Calculated properties

Rb3SnO3(NH2) (space group P-1) was studied in DFT-r2SCAN, where its calculated E_gap equals 3.09 eV.

DyCu2Ge2 (space group I4/mmm) was studied in DFT-PBEsol, where its average volume per atom equals 16.2 Å³/atom.

Within r²SCAN+U, CaNiO3 (space group P6_322) is found to have a heat of formation of -1.84 eV atom⁻¹.

Re2RhPt8 (space group C2/m) was studied in DFT-r2SCAN, where its mass density equals 20.51 g/cm³, its formation energy with respect to competing phases equals -3 meV atom⁻¹, its cohesive energy per atom equals 6.11 eV atom⁻¹ and its density of states at the Fermi level equals 0.78 per eV per atom.

Within r²SCAN+rVV10, ZrRh3B(221) (space group Pm-3m) is found to have a vacuum work function of 4.49 eV.

Hg8Cd7WTe8S8 (space group P1) was studied in r²SCAN+rVV10, where its heat of formation equals -0.29 eV atom⁻¹.

Within DFT-r2SCAN, UIr3 (space group Pm-3m) is found to have a bulk modulus B of 274 GPa.

La4PbSb2(211) (space group I-42d) was studied in r²SCAN+rVV10, where its surface energy equals 0.99 J m⁻².

NaMgP (space group P4/nmm) was studied in r²SCAN+rVV10, where its mass density equals 2.06 g/cm³, its formation energy with respect to competing phases equals -102 meV atom⁻¹ and its cohesive energy per atom equals 2.92 eV atom⁻¹.

CuHg7Cd24Se32 (space group P-43m) was studied in r²SCAN+rVV10, where its net magnetic moment μ equals 0.00 Bohr magnetons per atom.

Sm3Pd7Ga4(112) (space group Immm) was studied in DFT-r2SCAN, where its r2SCAN molecular adsorption energy of CH4 equals -0.28 eV.

Within DFT-PBEsol, CrTi2O6 (space group P-31m) is found to have a net magnetic moment μ of 0.22 Bohr magnetons per atom.